Calculated properties

IrGa2 [No. 189], (10-10)-oriented surface, 12.3 Å thick by HSE06 hybrid DFT (remark: doubtful: it includes the strain energy of another functional's geometry) -> surface energy 1.48 J/m2
Hf2ZrIrN [No. 63], (110)-oriented surface, 12.4 Å thick by r2SCAN meta-GGA -> surface energy 2.22 J/m2
Hf3Zn2In [No. 123], (110)-oriented surface, 8.5 Å thick by r2SCAN+rVV10 -> surface energy 1.88 J/m2
Y3C2 [No. 166], (11-20)-oriented surface, 9.0 Å thick by HSE06 hybrid DFT (remark: doubtful: it includes the strain energy of another functional's geometry) -> surface energy 1.55 J/m2
HfTi4C2N3 [No. 107], (110)-oriented surface, 6.5 Å thick by HSE06 hybrid DFT (remark: doubtful: it includes the strain energy of another functional's geometry) -> surface energy 1.51 J/m2
Ni5Cu [No. 123], (110)-oriented surface, 3.5 Å thick by r2SCAN meta-GGA -> surface energy 2.39 J/m2
TaIrAl [No. 189], (10-10)-oriented surface, 19.3 Å thick by DFT-LDA (remark: doubtful: it includes the strain energy of another functional's geometry) -> surface energy 3.07 J/m2
Fe6Ga [No. 166], (10-11)-oriented surface, 10.2 Å thick by r2SCAN meta-GGA -> surface energy 2.58 J/m2